DFT results

At the PBEsol+SOC level, TaW (Cmmm) shows a superconducting Tc (mu* = 0.10) of 0.50 K and a superconducting Tc (mu* = 0.16) of 0.00 K.
According to PBEsol+SOC, MAX-phase Ta$_2$GaC has a superconducting Tc (mu* = 0.10) of 0.98 K and a superconducting Tc (mu* = 0.16) of 0.18 K.
According to r2SCAN, Y2Ga3Si (Pmm2) has a superconducting Tc (mu* = 0.10) of 1.5 K and a superconducting Tc (mu* = 0.16) of 0.50 K.
According to r2SCAN, Y2ZrN3 (P-3m1) has a superconducting Tc (mu* = 0.10) of 2.0 K and a superconducting Tc (mu* = 0.16) of 0.34 K.
According to r2SCAN, TaMo$_3$ (Immm, no. 71) has a superconducting Tc (mu* = 0.10) of 0.00 K and a superconducting Tc (mu* = 0.16) of 0.00 K.
According to r2SCAN, Zr$_2$GaGe$_3$ (Amm2, no. 38) has a superconducting Tc (mu* = 0.10) of 0.00 K and a superconducting Tc (mu* = 0.16) of 0.00 K.
According to r2SCAN, Zn2YLaGe2 (P6_3/mmc, hexagonal) has a superconducting Tc (mu* = 0.10) of 0.00 K and a superconducting Tc (mu* = 0.16) of 0.00 K.
According to r2SCAN, CaIrSn$_2$ (Cmcm, no. 63) has a superconducting Tc (mu* = 0.10) of 0.00 K and a superconducting Tc (mu* = 0.16) of 0.00 K.
At the r2SCAN level, SrGaSi (P$\bar{6}$m2, no. 187) shows a superconducting Tc (mu* = 0.10) of 9.8 K and a superconducting Tc (mu* = 0.16) of 8.0 K.
At the r2SCAN level, Zr$_5$Sn$_3$B (P6$_3$/mcm, no. 193) shows a superconducting Tc (mu* = 0.10) of 0.30 K and a superconducting Tc (mu* = 0.16) of 0.00 K.
According to r2SCAN, Sc$_3$Ge$_7$ (Cmmm, no. 65) has a superconducting Tc (mu* = 0.10) of 2.3 K and a superconducting Tc (mu* = 0.16) of 0.75 K.
At the r2SCAN level, Li$_2$PdGa (F$\bar{4}$3m, no. 216) shows a superconducting Tc (mu* = 0.10) of 0.93 K and a superconducting Tc (mu* = 0.16) of 0.19 K.